DFT results

Rh2CuZn (space group P4/mmm); r2SCAN + SOC; orbital moment of Rh for c-axis magnetisation 0.037 μ_B; orbital moment of Cu for c-axis magnetisation 0.011 μ_B; local orbital moment on Rh for spin quantisation along the a axis 0.045 μ_B; local orbital moment on Cu for spin quantisation along the a axis 0.008 μ_B
BaAu2O4 (space group I4_1/a, #88), Ba interstitial (Ba_i); r2SCAN with HSE06 band edges (remark: further charges may be stable); no-phonon line energy for electron trapping by the defect in charge state +1 1.86 eV; relaxation energy for electron capture in charge state +1 0.35 eV; mean phonon energy Eph for capture of an electron by the +1 charge state 39 meV; luminescence band maximum for radiative capture of an electron by the defect with charge +1 1.51 eV; emission linewidth at room temperature for electron capture by the +1 charge state 0.34 eV
Sr2Mn2SnO8 (space group C2/m, #12); r2SCAN+U; rms displacement of Sr along the a axis at 298 K 0.073 angstrom; Sr rms displacement from equilibrium along b, ⟨u_b²⟩^(1/2), at 298 K 0.080 angstrom; r.m.s. amplitude of thermal vibration of Sr along the c-axis at T = 298 K 0.074 angstrom; rms displacement of Mn along the a axis at 298 K 0.067 angstrom; Mn rms displacement from equilibrium along b, ⟨u_b²⟩^(1/2), at 298 K 0.060 angstrom; r.m.s. amplitude of thermal vibration of Mn along the c-axis at T = 298 K 0.059 angstrom
TiFeGe (space group Pnma, #62); r2SCAN + SOC; orbital moment μL of Ti for b-axis magnetisation -0.025 μ_B; orbital moment μL of Fe for b-axis magnetisation 0.064 μ_B; local orbital moment on Ti for spin quantisation along the a axis -0.021 μ_B; local orbital moment on Fe for spin quantisation along the a axis 0.062 μ_B
trivanadium pentoxide (V3O5) (space group P2/c, #13); r2SCAN+U; magnetic moment 0.6 μB per atom
Zr6OsCl15 (space group Im-3m, #229); HSE06; computed band gap 0.1 eV
AgVO3·H2O (space group Pnma, #62), W replacing vanadium (W_V); r2SCAN+rVV10 with HSE06 band edges (remark: further charges may be stable); (0/+1) thermodynamic transition level below the conduction band edge 0.89 eV
Ba2DySbO6 (space group Fm-3m, #225), Ba antisite on the Dy site (Ba_Dy), at the allowed chemical potentials that minimize its formation energy; r2SCAN with HSE06 band edges (remark: further charges may be stable); formation energy at the VBM for charge state -1 3.22 eV
Y2RhIrAl4 (space group Amm2, #38), Ir-193 Moessbauer spectrometry; r²SCAN; quadrupolar splitting for Ir -1.58 mm/s; electric field gradient Vzz at Ir -9.62 ×10²¹ V/m²; EFG asymmetry parameter η at the Ir site 0.64
W2MoSe4S2 (space group P3m1, #156); r2SCAN + SOC (remark: The undoped crystal's own electrons and holes change the coefficient by 10 μV/K or more up to 10¹⁸ per cm³ at 600 K and up to 10¹⁹ at 900 K, and the second set's often at heavier doping and lower temperature too. Those values, of which some even have their sign reversed, hang on the gap, and on giving electrons and holes the same relaxation time. r2SCAN usually makes a gap too narrow. HSE06 gives these bands a gap of 0.84 eV); thermoelectric power of the undoped crystal at room temperature with density-of-states scattering -124 uV/K
V2Ni3Ru (space group Cmmm, #65); r2SCAN + SOC; orbital moment μL of Ru for b-axis magnetisation 0.013 μ_B; orbital moment of Ru for c-axis magnetisation 0.011 μ_B
HfCoIr (space group Imma, #74); r²SCAN; electric field gradient Vzz at Ir -22.7 ×10²¹ V/m²; EFG asymmetry parameter η at the Ir site 0.11; abs(CQ) for Ir 448 MHz; highest Ir NQR frequency 225 MHz